| Formula | Case | Theory | Remark | Negative of the energy of occupied level 23 relative to vacuum, counted from the highest, degenerate levels grouped [eV] | Negative of the energy of occupied level 24 relative to vacuum, counted from the highest, degenerate levels grouped [eV] |
|---|---|---|---|---|---|
| gaseous BMe2(OCH2CF3) | name: dimethyl(2,2,2-trifluoroethoxy)borane | G0W0@ωB97X-D3(BJ)//ωB97X-D3(BJ) | not checked against measurements | 38.3 | 41.0 |